First-principles data

Nb2Ta (Cmmm), neutral interstitial hydrogen (H_i), simulation box of 24 atoms | TM | density of states within about 0.4 eV of the Fermi level 1.279 states/eV per atom
ordered Zr0.5Ti0.5AsSe (Imm2) | LDA | density of states within about 0.4 eV of the Fermi level 0.235 states/eV per atom
PdAu2Sn4 (P-1) | r2SCAN | density of states within about 0.4 eV of the Fermi level 0.337 states/eV per atom
ordered Sn0.25Ge0.75 (R3m), neutral missing germanium atom (VGe) (site 4 of 6), simulation box of 32 atoms | HSE06 | density of states within about 0.4 eV of the Fermi level 0.133 states/eV per atom
Ti3Co2Al3 (P-62m) | HSE06 | density of states within about 0.4 eV of the Fermi level 0.265 states/eV per atom
Ni3Co3Si4 (Pmm2), neutral missing nickel atom (VNi) (next to 2 Co, 3 Ni and 6 Si), simulation box of 30 atoms | r2SCAN | density of states within about 0.4 eV of the Fermi level 0.558 states/eV per atom | spin polarisation near the Fermi level -16.47 % | net spin moment of the cell 7.807 μB | largest spin moment on one atom 1.345 μB
AlPd2Y (P63/mmc), cadmium at the aluminum position (CdAl), 1/8 substitution | PBEsol | density of states within about 0.4 eV of the Fermi level 0.536 states/eV per atom
LiCa2RuO6 (P21/c), neutral Li-on-Ru antisite, 40-atom cell | HSE06 | density of states within about 0.4 eV of the Fermi level 0.106 states/eV per atom | spin polarisation near the Fermi level -71.09 % | net spin moment of the cell 3 μB | largest spin moment on one atom 0.725 μB
Au5Ca (P6/mmm) | HSE06 (remark: doubtful) | density of states within about 0.4 eV of the Fermi level 0.319 states/eV per atom
ScZr3Co8 (R3m) | HSE06 | density of states within about 0.4 eV of the Fermi level 0.779 states/eV per atom
SnRu6Hf5 (Immm), scandium at the hafnium position (ScHf) (site 2 of 3), dopant: Sc, 20% | HSE06 | density of states within about 0.4 eV of the Fermi level 0.240 states/eV per atom
Ga3In4As2Sb5 (P1), neutral antimony antisite on the gallium site (SbGa) (next to 3 As and 3 Sb), simulation box of 28 atoms | r2SCAN | density of states within about 0.4 eV of the Fermi level 0.478 states/eV per atom
VPt3Te8 (P-3m1), neutral Pt vacancy (site 2 of 2), 36-atom cell | vdW-DF-cx | density of states within about 0.4 eV of the Fermi level 0.620 states/eV per atom | spin polarisation near the Fermi level 33.41 % | net spin moment of the cell 4.776 μB | largest spin moment on one atom 1.809 μB
Cu2Ni2Co3 (R3m), aluminum at the cobalt position (AlCo) (next to 9 Co and 3 Ni), dopant: Al, 16.7% | MS-PBEl | density of states within about 0.4 eV of the Fermi level 0.769 states/eV per atom | spin polarisation near the Fermi level -51.63 % | net spin moment of the cell 10.66 μB | largest spin moment on one atom 1.889 μB
4Hb-TaSe2 (P63/mmc), lithium at the tantalum position (LiTa) (site 1 of 2), 1/12 substitution | HSE06+D3(BJ) | density of states within about 0.4 eV of the Fermi level 0.440 states/eV per atom
Co2FeAl (Fm-3m), Au substituting for Al, 1 in 8 | MS-B86bl | density of states within about 0.4 eV of the Fermi level 0.357 states/eV per atom | spin polarisation near the Fermi level 3.46 % | net spin moment of the cell 42.98 μB | largest spin moment on one atom 2.871 μB